Computed values

Calculations on a Fᵢ-Cᵢ pair in diamond cubic Si (space group Fd3̄m) (most stable configuration of each charge state) with HSE06 yield a formation energy relative to the unstrained crystal at -1.5% hydrostatic volume strain, defect charge 0 of 145 meV, a formation energy relative to the unstrained crystal at +1.5% hydrostatic volume strain, defect charge 0 of -141 meV, a change in defect formation energy at -2% biaxial strain in the (001) plane, most favorable orientation, charge state 0 of -60 meV, a change in defect formation energy at +2% biaxial strain in the (001) plane, most favorable orientation, charge state 0 of -381 meV, a change in defect formation energy at -1% strain under uniaxial stress along [110] for charge state 0, most favorable orientation of -57 meV and a change in defect formation energy at +1% strain under uniaxial stress along [110] for charge state 0, most favorable orientation of -116 meV.

Calculations on wz-GaN:Li,P with 4.17% Li and 4.17% P as percentages of all cation sites (fully relaxed Ga₄₄Li₂P₂N₄₈ supercell, one special quasi-random structure) with HSE06 (remark: not checked against measurements) yield a static dielectric constant perpendicular to c at fixed strain of 9.70 and an ε33^S (static) of 10.69.

Calculations on amorphous indium zinc oxide (1:2 In:Zn) with one O replaced by F (site: O, original bond lengths: O–Zn 1.95 and 2.03 Å, O–In 2.12 and 2.51 Å) with HSE06 (relaxed in HSE06) (remark: a learned potential made the glass; not checked against measurements; one site in one model) yield an E_CBM - E(−/+) of -0.92 eV.

Calculations on gaseous LaMe2(OH)⁺ (doublet, cation of: hydroxodimethyllanthanum) with ωB97X-D3(BJ) yield a ZPE of 2.129 eV.

Calculations on an isolated ZnO(101̄0) slab of 6 cation planes built from the P6_3mc wurtzite phase (2×1 slab, coverage of 2 HCl per 34 Å² on each face) with r2SCAN+rVV10 (remark: not checked against measurements) yield an E_surf (mean of both faces, relative to the crystal and free HCl at 0 K) of -0.66 J m⁻², an energy relative to bulk wurtzite (P63mc) and isolated HCl at 0 K of -114.9 meV per cation and an average adsorption energy E_ads per HCl molecule, referenced to the clean slab (negative if favourable) of -2.045 eV.

Calculations on the reaction NH2* + butanal → N=C4H8* + H2O on AlN(0001) with 0.75 ML NH₂ + 0.25 ML NH₃ on the surface Al atoms (1.00 nm² supercell) with optB88-vdW//r2SCAN+rVV10 (remark: not checked against measurements; other bonds change too; the polar slab has an unscreened field) yield a ΔEr for forming the adsorbed products from the non-interacting reactants of -0.19 eV, a reaction energy from the separated reactants to the separated products of 0.10 eV and an energy cost of desorbing the volatile by-product of 0.29 eV.

Calculations on a single Ni adatom on α-cristobalite SiO2(101) with 4.9 single silanols per nm² (prior to any reaction with the substrate) with r2SCAN+rVV10 (remark: this method missed its lab check) yield a single-atom adsorption strength relative to the gas-phase atom (higher = more strongly bound) of 1.18 eV.

Calculations on a surface Ir atom (bonded to 9 Ir, and to Cl of the adsorbate; level with the adsorbate-free surface's top heavy atom; one of 3 alike) beside reacted SiCl2 (split into ClSi (on Ir) and Cl (on Ir)) on bare (111)-oriented iridium surface (θ = 0.98 nm⁻²) with r2SCAN on r2SCAN+rVV10 geometries (remark: other products may be lower) yield a Bader charge on Ir in the ground state of 0.05 e, a Bader charge of Ir with the core hole (hole charge included) of -0.11 e and a full span of initial-state Ir 4f7/2 XPS shifts within the set of like atoms (highest − lowest) of 0.07 eV.